First-principles data

At the PBEsol ΔSCF on r2SCAN+rVV10 geometries level, a surface W atom (bonded to H and 10 W; level with the adsorbate-free surface's top heavy atom; one of 2 alike) beside reacted HexSH (split into C6H13S (on W) and H (on W)) on clean (110) surface of tungsten (θ = 0.88 nm⁻²) (remark: its lab check passed, but had no case like this; other products may be lower) shows a BE(W 4f7/2) relative to the Fermi edge with single-line experimental calibration of 31.20 eV and a W 4f7/2 chemical shift referenced to the substrate's own W 4f7/2 line of -0.19 eV.